First-principles data

When gaseous Ni(iPr-amd) (name: (N,N'-diisopropylacetamidinato)nickel) is calculated with G0W0@ωB97X-D3(BJ)//ωB97X-D3(BJ) (remark: not checked against measurements), the binding energy of occupied level 19 (counted from the highest, with levels of like energy grouped) is 12.2 eV, the binding energy of occupied level 20 (counted from the highest, with levels of like energy grouped) is 12.5 eV, the binding energy of occupied level 21 (counted from the highest, with levels of like energy grouped) is 12.5 eV, the binding energy of occupied level 22 (counted from the highest, with levels of like energy grouped) is 13.3 eV, the binding energy of occupied level 23 (counted from the highest, with levels of like energy grouped) is 13.5 eV and the binding energy of occupied level 24 (counted from the highest, with levels of like energy grouped) is 13.8 eV.

When gaseous LaCl3(thf) (name: trichloro(tetrahydrofuran)lanthanum) is calculated with G0W0@ωB97X-D3(BJ)//ωB97X-D3(BJ) (remark: not checked against measurements), the binding energy of occupied level 19 (counted from the highest, with levels of like energy grouped) is 25.3 eV, the binding energy of occupied level 20 (counted from the highest, with levels of like energy grouped) is 26.0 eV, the binding energy of occupied level 21 (counted from the highest, with levels of like energy grouped) is 26.7 eV, the binding energy of occupied level 22 (counted from the highest, with levels of like energy grouped) is 26.7 eV and the binding energy of occupied level 23 (counted from the highest, with levels of like energy grouped) is 33.6 eV.

When gaseous MnCp(CO)2(N2) (name: dicarbonyl(cyclopentadienyl)(dinitrogen)manganese) is calculated with G0W0@ωB97X-D3(BJ)//ωB97X-D3(BJ) (remark: not checked against measurements), the binding energy of occupied level 19 (counted from the highest, with levels of like energy grouped) is 19.7 eV, the binding energy of occupied level 20 (counted from the highest, with levels of like energy grouped) is 23.0 eV, the binding energy of occupied level 21 (counted from the highest, with levels of like energy grouped) is 27.4 eV, the binding energy of occupied level 22 (counted from the highest, with levels of like energy grouped) is 34.0 eV and the binding energy of occupied level 23 (counted from the highest, with levels of like energy grouped) is 34.3 eV.

When gaseous GeCl3(OCH2CF3) (name: trichloro(2,2,2-trifluoroethoxy)germane) is calculated with G0W0@ωB97X-D3(BJ)//ωB97X-D3(BJ) (remark: not checked against measurements), the binding energy of occupied level 19 (counted from the highest, with levels of like energy grouped) is 20.5 eV, the binding energy of occupied level 20 (counted from the highest, with levels of like energy grouped) is 20.6 eV, the binding energy of occupied level 21 (counted from the highest, with levels of like energy grouped) is 22.8 eV, the binding energy of occupied level 22 (counted from the highest, with levels of like energy grouped) is 25.4 eV, the binding energy of occupied level 23 (counted from the highest, with levels of like energy grouped) is 25.6 eV and the binding energy of occupied level 24 (counted from the highest, with levels of like energy grouped) is 26.8 eV.

When gaseous Ir(iPr-amd)(C2H4) (name: (N,N'-diisopropylacetamidinato)(ethylene)iridium) is calculated with G0W0@ωB97X-D3(BJ)//ωB97X-D3(BJ) (remark: not checked against measurements), the binding energy of occupied level 19 (counted from the highest, with levels of like energy grouped) is 16.8 eV, the binding energy of occupied level 20 (counted from the highest, with levels of like energy grouped) is 17.5 eV, the binding energy of occupied level 21 (counted from the highest, with levels of like energy grouped) is 18.7 eV, the binding energy of occupied level 22 (counted from the highest, with levels of like energy grouped) is 18.8 eV, the binding energy of occupied level 23 (counted from the highest, with levels of like energy grouped) is 20.2 eV and the binding energy of occupied level 24 (counted from the highest, with levels of like energy grouped) is 22.3 eV.

We ran G0W0@ωB97X-D3(BJ)//ωB97X-D3(BJ) on gaseous ZrCp(NMe2)2 (name: (cyclopentadienyl)bis(dimethylamido)zirconium) (remark: not checked against measurements) and found that its binding energy of occupied level 19 (counted from the highest, with levels of like energy grouped) is 19.6 eV, its binding energy of occupied level 20 (counted from the highest, with levels of like energy grouped) is 22.5 eV, its binding energy of occupied level 21 (counted from the highest, with levels of like energy grouped) is 26.6 eV, its binding energy of occupied level 22 (counted from the highest, with levels of like energy grouped) is 26.7 eV, its binding energy of occupied level 23 (counted from the highest, with levels of like energy grouped) is 26.8 eV and its binding energy of occupied level 24 (counted from the highest, with levels of like energy grouped) is 34.8 eV.

We ran G0W0@ωB97X-D3(BJ)//ωB97X-D3(BJ) on gaseous BMe2(NiPr2) (name: (diisopropylamino)dimethylborane) (remark: not checked against measurements) and found that its binding energy of occupied level 19 (counted from the highest, with levels of like energy grouped) is 21.6 eV, its binding energy of occupied level 20 (counted from the highest, with levels of like energy grouped) is 22.4 eV, its binding energy of occupied level 21 (counted from the highest, with levels of like energy grouped) is 23.6 eV, its binding energy of occupied level 22 (counted from the highest, with levels of like energy grouped) is 24.9 eV and its binding energy of occupied level 23 (counted from the highest, with levels of like energy grouped) is 27.9 eV.

When gaseous Fe(CO)2(NO)2 (name: dicarbonyldinitrosyliron) is calculated with G0W0@ωB97X-D3(BJ)//ωB97X-D3(BJ) (remark: not checked against measurements; spin-contaminated), the binding energy of occupied level 19 (counted from the highest, with levels of like energy grouped) is 17.7 eV, the binding energy of occupied level 20 (counted from the highest, with levels of like energy grouped) is 19.8 eV, the binding energy of occupied level 21 (counted from the highest, with levels of like energy grouped) is 20.8 eV, the binding energy of occupied level 22 (counted from the highest, with levels of like energy grouped) is 21.3 eV, the binding energy of occupied level 23 (counted from the highest, with levels of like energy grouped) is 22.3 eV and the binding energy of occupied level 24 (counted from the highest, with levels of like energy grouped) is 22.8 eV.